Calculated properties

* Sr₂Cu₄InGa₃ (P4̄m2): r²SCAN reflectance at a wavelength of 450 nm 64 %, reflectance at a wavelength of 550 nm 71 %, reflectance at a wavelength of 633 nm 72 %, reflectance at a wavelength of 650 nm 72 %
* CaPd5Sn3 (Cmcm): r²SCAN imaginary part of the interband dielectric function at 0.5 eV 77, imaginary part of the interband dielectric function at 0.75 eV 51, imaginary part of the interband dielectric function at 1 eV 42, imaginary part of the interband dielectric function at 1.25 eV 30, imaginary part of the interband dielectric function at 1.5 eV 24, imaginary part of the interband dielectric function at 2 eV 16
* Pt₂AuIn₂ (Immm): r²SCAN mean Bader basin volume V_Bader of Pt 21.1 Å³, mean Bader basin volume V_Bader of Au 20.0 Å³, mean Bader basin volume V_Bader of In 15.8 Å³
* Al₂Te₅ (Cmc2₁): r²SCAN+rVV10 in-plane electron mass 0.33 m₀, density-of-states mass of conduction electrons 1.2 m₀, effective conduction band density of states (300 K) 3.2e+19 cm^-3, energy separation to the next conduction band 0.07 eV, m_h* 0.63 m₀, in-plane hole effective mass 0.55 m₀
* BaPdNpO₆ (P3̄1c): r²SCAN net magnetization 0.080 T
* Cu₂HgGeSe₂S₂ (C2): r²SCAN calculated band gap 0.06 eV
* La₂Cu₃Ga₅ (P4̄m2): r²SCAN number of electrons in occupied 4s states per Ga atom 1.1, occupied Ga 4s band center relative to the Fermi level -6.66 eV, number of electrons in occupied 4p states per Ga atom 2.3, occupied Ga 4p band center relative to the Fermi level -2.79 eV
* BaCe2MnN4 (Cmcm): r²SCAN V_zz(Ba) 10.3 ×10²¹ V/m², quadrupole asymmetry parameter for barium 0.67, Ba quadrupolar coupling constant C_Q (absolute value) 58.5 MHz, highest pure quadrupole resonance frequency of barium 31.4 MHz, V_zz(Mn) 4.20 ×10²¹ V/m², quadrupole asymmetry parameter for manganese 0.20